[r2SCAN] cubic W [No. 229], vacancy-assisted Be migration, replacing tungsten, with a tungsten-site vacancy as its partner: Bader charge of Be in the lowest-energy configuration = 1.00 e, Be magnetic moment in the lowest-energy configuration = 0 Bohr magnetons, relaxation volume Ω_rel of the lowest-energy state = -9.2 Å3, shortest Be–W interatomic distance in the most stable configuration = 2.72 Å
[r2SCAN] cubic NiSi2 [No. 225], Be_Si center: partial charge on beryllium from Bader analysis = 1.57 e, Be site moment, m(Be) = 0 Bohr magnetons, defect relaxation volume = -7.4 Å3, closest Be-Ni contact = 2.36 Å, closest Be-Si contact = 2.61 Å
[r2SCAN] Pd2Si [P-62m], Be migration by the interstitial mechanism: Bader charge of Be in the lowest-energy configuration = 1.49 e, Be magnetic moment in the lowest-energy configuration = 0 Bohr magnetons, relaxation volume Ω_rel of the lowest-energy state = 9.0 Å3, shortest Be–Pd interatomic distance in the most stable configuration = 2.30 Å, shortest Be–Si interatomic distance in the most stable configuration = 2.43 Å
[r2SCAN] trigonal NV2 [No. 162], vacancy-assisted Be migration, replacing vanadium, with a vanadium-site vacancy as its partner (remark: a structure wasn't relaxed in its final electronic state): Bader charge on Be at the saddle point = 1.43 e, transition-state beryllium magnetic moment = 0 Bohr magnetons, saddle-point relaxation volume = -4.7 Å3, nearest beryllium-nitrogen distance at the transition state = 1.83 Å
[r2SCAN] β-Ga2O3 [No. 12], In_Ga–Be_Ga pair, charge -1, on the Ga site with 4 O at 1.84 to 1.87 Å and the Ga site with 6 O at 1.94 to 2.07 Å, atom: Be with 4 O at 1.65 to 1.80 Å, part of the defect: Be Bader charge q (ground state) = 1.74 e
[r2SCAN] hexagonal NV [No. 187], vacancy-assisted Be migration, replacing nitrogen, with a nitrogen-site vacancy as its partner (remark: a structure wasn't relaxed in its final electronic state): Bader charge of Be in the lowest-energy configuration = 0.22 e, Be magnetic moment in the lowest-energy configuration = 0.04 Bohr magnetons, relaxation volume Ω_rel of the lowest-energy state = 5.6 Å3, shortest Be–N interatomic distance in the most stable configuration = 1.62 Å, shortest Be–V interatomic distance in the most stable configuration = 2.11 Å